First-principles data

Crystal  Case  Functional  Remark  ⁷¹Ga quadrupolar coupling constant C_Q [MHz]  Electric-field-gradient (EFG) asymmetry η
amorphous InGaZnO4  Ga atom (bonded to 5 O; 2.34 Å from the defect) at interstitial H (charge +1; as a hydroxyl; nearest metals Ga at 2.3 Å, In at 2.6 Å, Ga at 2.6 Å, Zn at 2.7 Å and Ga at 2.9 Å)  DFT-r2SCAN  such values missed their lab check; a learned potential made the glass  -11.5  0.51